{"compound": "Ti3VFe4", "space_group": "P4/mmm", "system": "Mn substituting for Fe (8-fold site), 1 in 16", "method": "r2SCAN", "remark": "doubtful", "N(E) within ~0.4 eV of E_F [states/eV per atom]": 0.651, "spin polarization P close to the Fermi level [%]": -4.51, "total spin moment m_s of the cell [Bohr magnetons]": 8.623, "highest spin magnetic moment among all atomic sites [Bohr magnetons]": 2.288}
{"compound": "Nb2Te3", "space_group": "P2_1/m, monoclinic", "system": "V_Te⁰ center (5-fold site), 30 atoms per supercell", "method": "mBEEF", "N(E) within ~0.4 eV of E_F [states/eV per atom]": 0.478}
{"compound": "CrNi5Cu2", "space_group": "I4/mmm, tetragonal", "system": "Co_Cr center, 1 out of 4", "method": "r²SCAN+rVV10", "N(E) within ~0.4 eV of E_F [states/eV per atom]": 0.924, "spin polarization P close to the Fermi level [%]": -20.67, "total spin moment m_s of the cell [Bohr magnetons]": 19.57, "highest spin magnetic moment among all atomic sites [Bohr magnetons]": 2.465}
{"compound": "Mo3ReS4Se4", "space_group": "Imm2, orthorhombic", "system": "W_Mo center (next to 4 S and 2 Se), 1 out of 6", "method": "r2SCAN", "remark": "doubtful: the average over energy may be far from the value at the Fermi level itself, and can even change the other way", "N(E) within ~0.4 eV of E_F [states/eV per atom]": 0.226}